Simulation summary

Al6 Ni3 Pt1 Ru2 (P4/mmm), Ag dopant on a Ru site, 1 of 8 replaced by r2SCAN => density of states within about 0.4 eV of the Fermi level 0.361 states/eV per atom
ordered W₀.₄Mo₀.₆SSe (Cm), nanosheet, 1 monolayer by optB88-vdW (remark: doubtful) => electron affinity 4.24 eV